According to r2SCAN, SmNbO4 (C2/c) has an average net Bader charge per Sm atom of 2.28 e, an average net Bader charge per Nb atom of 2.79 e and an average net Bader charge per O atom of -1.27 e.